We ran r2SCAN with HSE06 band edges on the V(H) defect in kieserite (MgSO4·H2O) and found that its donor level (+1/0) above Ev is 0.65 eV and its donor ionization energy (+1/0) is 7.02 eV.

When the v(V) defect in tetragonal scheelite BVO in I41/a is calculated with r2SCAN with HSE06 band edges, the triple donor level (+3/+2) above Ev is 0.10 eV, the triple donor level (+3/+2) below Ec is 3.19 eV, the transition level (+2/-1) above Ev is 1.32 eV and the transition level (+2/-1) below Ec is 1.97 eV.

When F on S's site in RhSbS3 in Pnma (site 4c at 0.17 0.25 0.49) is calculated with HSE06, the transition level (+1/-1) above Ev is 0.89 eV, the transition level (+1/-1) below Ec is 0.35 eV, the double acceptor level (-1/-2) above Ev is 0.96 eV and the double acceptor level (-1/-2) below Ec is 0.28 eV.

We ran r2SCAN+rVV10 with HSE06 band edges on the Pd(i) defect in palladium selenite in C2/m and found that its double donor level (+2/+1) above Ev is 0.04 eV.